First-principles data

bare (-111) surface of monoclinic ZrO2, etch step Br2(g) → Br (on 1 O) + Br (on 1 Zr) (Br2 breaking its Br-Br bond), lateral cell size: 1.33 nm² | r²SCAN+rVV10 | TS bond distance of the Br–Br bond cleaved in the reaction: 3.19 Å